First-principles data

| formula | space group | system | method | remark | result |
|---|---|---|---|---|---|
| CsPSSe2 (110) | Immm | slab thickness = 11.4 Å | HSE06 | - | ionization energy 5.52 eV |
| KCdAs (100) | P4/nmm | slab thickness = 11.3 Å | optB88-vdW | - | EA 3.10 eV |
| W3ReSSe7 | Pm | N(Se) center (site 5 of 7), dopant: N, 7.14% | r2SCAN+rVV10 | - | length of lattice vector a 5.629 Å; lattice constant b 3.272 Å; lattice constant c 12.99 Å; average distance from the dopant site to its 3 nearest neighbors 2.015 Å; relative change in volume per atom -2.074 % |
| Ga3Al2N2P3 (010) | Cm | slab thickness = 5.3 Å | HISS | - | EA 4.27 eV |
| NbMn4In | F-43m | Ge substituting for In, 1 in 4 | PET-OMat-S (machine-learned potential) | - | substitutional energy -0.16 eV |
| Zr2Ni4ZnAl (11-20) | P-3m1 | slab thickness = 10.1 Å | r²SCAN | - | specific surface energy 2.07 J/m² |
| Ca3Mg2Cu2As4 | P-3m1 | Bi(Ca) center (9-fold site), sublattice concentration 1/9 | PBEsol | - | substitutional energy 3.56 eV |
| W3P2N | P-62c | - | mBEEF | doubtful: the cell and its end members may not have kept one structure | enthalpy of mixing ΔH_mix from the P-6m2 end members WN and WP 250.3 meV per atom |
| paramontroseite vanadium(IV) oxide | - | Rh(V) center, sublattice concentration 1/8 | vdW-DF-cx | doubtful: it includes the strain energy of another functional's geometry | substitutional energy 4.56 eV |
| Bi2S2Se | R-3m | atomically thin sheet, 2L | HSE06+D3 | - | ionization energy 6.76 eV |
| alpha-mercury(II) sulfide | - | Bi(S) center, sublattice concentration 1/12 | rev-vdW-DF2 | doubtful | net spin magnetisation per cell 0.110 μ_B; maximum atom-resolved spin moment 0.030 μ_B |
| TiTaB3 | Cmcm | neutral V(B) center (site 3 of 3), periodic cell with 50 atoms | PBEsol | - | electronic density of states near the Fermi level (within about 0.4 eV) 0.192 states/eV per atom |
| monoclinic copper germanium sulphide | Cc | - | HSE12s | - | cell volume per atom 18.8 A^3/atom |
| Sc3ZnO | Pm-3m | N(O) center, sublattice concentration 1/7 | HSE12 | - | electronic density of states near the Fermi level (within about 0.4 eV) 0.316 states/eV per atom |
| bismuth indate (BiInO3) | Pna2_1 | (100)-oriented surface, slab thickness = 8.9 Å | HSEsol | - | ionization energy 6.81 eV |
| Cs2Rb2K4PdPt3Te8 | P1 | - | PBEsol | - | cell volume per atom 33.9 A^3/atom |
| ScCu2Si2 | P4/nmm | - | PET-OMat-S (machine-learned potential) | - | cell volume per atom 14.8 A^3/atom |
| Hf2V3Rh | R-3m | Sc(Hf) center, sublattice concentration 1/8 | r²SCAN | - | substitutional energy 0.49 eV |
| Ta4Al2CN (11-20) | P-3m1 | slab thickness = 7.5 Å | r²SCAN | - | specific surface energy 2.69 J/m² |
| Hf7PdN8 | Cm | long dopant–dopant distance | HSE12s | doubtful: a label or description may not fit the structure that was computed | electronic density of states near the Fermi level (within about 0.4 eV) 0.183 states/eV per atom |
| ScIrGa (001) | Pnma | slab thickness = 15.0 Å | HSE06 | - | electronic density of states near the Fermi level (within about 0.2 eV) 0.415 states/eV per atom |
| LaNiGeN (100) | P4/nmm | slab thickness = 5.7 Å | r²SCAN | - | specific surface energy 1.46 J/m² |
| Ba3Mg4La (110) | P4/mmm | slab thickness = 8.8 Å | PBEsol | - | electronic density of states near the Fermi level (within about 0.2 eV) 1.288 states/eV per atom |
| MgZn3S3Te | Pm | - | r²SCAN | - | formation energy from the elements -1.02 eV per atom |
| orthorhombic dibarium silicate | - | B(Si) center, sublattice concentration 1/4 | HSE06 | - | theoretical width of the largest electronic gap close to E_F 4.141 eV; theoretical E_gap (HOMO-LUMO) 1.639 eV; net spin magnetisation per cell 1 μ_B; maximum atom-resolved spin moment 0.539 μ_B |
| BaCaZnSb2 | Cmc2_1 | Bi(Sb) center (8-fold site), sublattice concentration 1/12 | r²SCAN | - | length of lattice vector a 4.666 Å; lattice constant b 18.36 Å; lattice constant c 7.428 Å; average distance from the dopant site to its 8 nearest neighbors 3.215 Å; relative change in volume per atom 0.437 % |
| AlB2PAs2 | Imm2 | neutral V(As) center, 30-atom supercell, referenced to the pure elements | HSE06 | doubtful: it includes the strain energy of another functional's geometry | defect formation enthalpy ΔH_f 5.00 eV |
| Hf6Fe5Ni | C2/m | - | PBEsol | - | electronic density of states near the Fermi level (within about 0.4 eV) 0.692 states/eV per atom |
| Sr4AsP3F4 | Cm | - | optB88-vdW | doubtful: it includes the strain energy of another functional's geometry | enthalpy of mixing ΔH_mix from the Cmcm end members SrAsF and SrPF 2.892 meV per atom |
| TaPt2S2Se4 | Cm | neutral S-on-Se antisite (site 3 of 4), 27-atom cell | HSE06+D3(BJ) | - | electronic density of states near the Fermi level (within about 0.4 eV) 0.243 states/eV per atom |
| TaPt4 | C2/m | neutral Ta vacancy, 30-atom cell, Pt-rich | BEEF-vdW | doubtful: it includes the strain energy of another functional's geometry | defect formation enthalpy ΔH_f 1.21 eV |
| Cu3Au-type MnNi3 | - | Ga(Ni) center, sublattice concentration 1/24 | TM | - | electronic density of states near the Fermi level (within about 0.4 eV) 0.864 states/eV per atom; spin polarization ratio near the Fermi energy 2.93 %; maximum atom-resolved spin moment 3.364 μ_B |